Computed values

In2MnTeO8 [Cmmm], Cd substituting for In, 1 in 4
functional: optB86b-vdW+U
net spin moment of the cell: 5.026 μB
largest spin moment on one atom: 3.181 μB

YSn3, slab cut parallel to the (111) plane, about 11 Å thick
functional: rev-vdW-DF2
remark: doubtful
density of states within about 0.2 eV of the Fermi level: 0.631 states/eV per atom

AgInTiS3, slab cut parallel to the (010) plane, about 8 Å thick (on the ordered crystal's own axes), with Hg for the outermost In
functional: HISS
remark: doubtful: this k-mesh is coarse for a metal
work function: 5.14 eV

NaAuSe2 [P21/c, no. 14]
functional: vdW-DF-cx
remark: doubtful: it includes the strain energy of another functional's geometry
energy of formation: -0.44 eV per atom

VGe2 [Fmmm, no. 69]
functional: PBEsol+DMFT
largest lasting moment of a d shell in the paramagnet: 0.176 μB
largest instantaneous moment of a d shell: 1.900 μB
mass enhancement of the quasiparticles: 1.246

Mg3Nb6O11 [P-3m1, no. 164], Ti at the Nb position, 1 in 12
functional: r²SCAN
lattice constant a: 6.032 Å
lattice constant c: 7.460 Å
mean distance from the doped site to its 5 nearest neighbours: 2.077 Å
change in volume per atom: -0.778 %

HfCrRuAl [F-43m, no. 216]
functional: r²SCAN+SOC
largest spin moment on one atom: 3.187 μB
largest orbital moment on one atom, in size: 0.035 μB

Sc4PdZnGa2 [R-3m]
functional: r²SCAN
lattice constant a: 4.711 Å
lattice constant c: 23.04 Å
density: 5.525 g/cm³
mean distance to the nearest neighbour: 2.866 Å
shortest distance between two atoms: 2.851 Å

Cs2PdTe2 [Immm, no. 71], (010) face, 16.4 Å film
functional: GGA-PBEsol
surface energy: 0.32 J/m²

TiAgAl2 [P4mm]
functional: PET-OMat-S (machine-learned potential)
elastic constant C11: 145.2 GPa
elastic constant C12: 62.98 GPa
elastic constant C13: 101.8 GPa
elastic constant C33: 86.25 GPa
elastic constant C44: 67.78 GPa

Mg2C3 [Pnnm]
functional: r²SCAN
volume: 12.5 Å³ per atom

BaRu2BP [I4mm, no. 107]
functional: GGA-PBEsol
density of states within about 0.2 eV of the Fermi level: 0.239 states/eV per atom
shear modulus (Hill average): 52.61 GPa
Young's modulus (Hill average): 133.2 GPa
elastic constant C11: 229.5 GPa
elastic constant C12: 76.29 GPa
elastic constant C13: 50.41 GPa

Ca2PbBr6, neutral Pb-on-Ca antisite in a sheet, 27-atom cell
functional: r²SCAN+rVV10
ionization potential: 7.33 eV

TiNbGe [P-62m, no. 189], (10-10) face, 5.9 Å film
functional: r²SCAN+SOC
work function: 3.99 eV

CuTiGe [I4/mmm], (100) surface, 10.8 Å film
functional: r²SCAN
surface energy: 2.20 J/m²

PtTe2 [P63mc, no. 186], 2D sheet, 3 layers
functional: SG4
density of states within about 0.2 eV of the Fermi level: 0.282 states/eV per atom

Pd2AuSe3 [P-3m1, no. 164], Sb at the Au position, 1 in 6
functional: HSE
density of states within about 0.4 eV of the Fermi level: 0.162 states/eV per atom

BaSr2Cu, slab cut parallel to the (11-20) plane, about 9 Å thick (on the ordered crystal's own axes), with K for the outermost Ba
functional: HSE
computed band gap: 0.00 eV

Ca2Hf2Ge2O9Cl [P1, no. 1], far pair
functional: MS0
remark: doubtful: it includes the strain energy of another functional's geometry
interaction energy of the pair (negative for attraction): -2.365 eV

pyrochlore Y2Mo2O7, Sr at the Y position, 1 in 8
functional: r²SCAN
density of states within about 0.4 eV of the Fermi level: 0.235 states/eV per atom
spin polarisation near the Fermi level: 99.94 %
net spin moment of the cell: 15 μB
largest spin moment on one atom: 1.309 μB

Mg4RuRhIrAu [P2/m, no. 10]
functional: SCAN
density of states within about 0.4 eV of the Fermi level: 0.676 states/eV per atom

MnCo2Zn [Fm-3m, no. 225]
functional: WC
density of states within about 0.4 eV of the Fermi level: 1.061 states/eV per atom
spin polarisation near the Fermi level: 49.77 %
largest spin moment on one atom: 2.299 μB

HfCuGeSi [P4/nmm]
functional: SevenNet-0 (machine-learned potential)
volume: 15.8 Å³ per atom

Sc4Ag2ZnGa [R-3m, no. 166], (11-20) face, 7.1 Å film
functional: DFT-LDA
density of states within about 0.2 eV of the Fermi level: 1.081 states/eV per atom